r²SCAN predicts that barium on the lanthanum site (next to 2 Si and 4 Te) in La5 Si1 Te4 (I4/m) (1 out of 20) has an energy of substitution of 0.20 eV. r²SCAN predicts that the NP-LaPdSn(001) surface (4.0 Å thick film) has an electronic density of states near the Fermi level (within about 0.2 eV) of 0.736 states/eV per atom. HSE06 gives rubidium on the barium site in Ag1 Ba1 Cr1 Te3 (P2₁/m) (1 out of 4) (remark: doubtful: the moment doesn't fit the electron count, so bands are partly filled on this k-mesh) a calculated largest energy gap near the Fermi level of 0.314 eV, a calculated energy separation between the highest filled and lowest empty states of 0.000 eV, a net spin magnetization integrated over the cell of 11.5 Bohr magnetons and a largest atomic spin magnetic moment of 3.450 Bohr magnetons. r²SCAN predicts that the (110) surface of MgNbCo2 (P4/mmm) (8.6 Å film) (remark: doubtful) has an E_vac − EF of 4.25 eV. r2SCAN+rVV10+SOC gives BaCd2 (Imma) an electronic density of states near the Fermi level (within about 0.2 eV) of 0.678 states/eV per atom. HSE06+D3 predicts that a 2D sheet of Mo1 S2 Se2 W1 (C2/m) (3-layer stack) (remark: doubtful) has an E_vac − E_CBM of 3.47 eV. r²SCAN predicts that Al2 Ca4 Cu5 Zn1 (Amm2) has a V/N of 18.3 Å³ per atom. N12 gives Ni1 Pt1 Te10 (C2/m) (remark: doubtful: it includes the strain energy of another functional's geometry) an enthalpy of formation of -0.12 eV atom⁻¹. r²SCAN predicts that a neutral silver vacancy defect (site 3 of 3) in Ag5 Al1 (Cmmm) (cell size N_atoms = 36) has a mean outward relaxation of the nearest neighbours around the defect of -0.044 Å and a largest displacement of a host atom of 0.094 Å. r²SCAN predicts that a neutral sulfur vacancy defect in Gd1 S2 Tl1 (R3̄m) (cell size N_atoms = 28) has a net spin magnetization integrated over the cell of 49 Bohr magnetons and a largest atomic spin magnetic moment of 7.009 Bohr magnetons. MS0 predicts that a (110) film of CaLaS2 (about 12 Å thick ({100} on the underlying cubic axes), with Mg for the outermost Ca) has a calculated E_gap of 0.00 eV. PBEsol predicts that Hf1 O2 (C2/m) has a calculated E_gap of 4.49 eV. In experiments on Hf1 O2 (monoclinic, P21/c), the band gap is 5.7 eV. HSE06 predicts that the Al1 Co1 Cu1 Ta1(110) surface (P4mm) (4.0 Å thick film) (remark: doubtful: it includes the strain energy of another functional's geometry) has a surface energy σ of 2.02 J m⁻². HSE06+D3(BJ) predicts that a 2D sheet of Cu1 F12 V2 (P1̄) (2-layer stack) has an E_vac − E_VBM of 10.17 eV. r²SCAN gives C2 Co1 La1 (Cc) a lattice constant a of 5.464 Å, a b-axis lattice constant of 5.465 Å, a cell length c of 7.403 Å, a crystal density of 6.823 g/cm^3, a nearest-neighbor distance averaged over all atoms of 1.855 Å and an interaxial angle β in the conventional cell of 102.3 degrees. HISS predicts that hafnium on the vanadium site (next to 4 Ti and 4 V) in Ir1 Ti1 V2 (F4̄3m) (1 out of 16) has an electronic density of states near the Fermi level (within about 0.4 eV) of 0.626 states/eV per atom.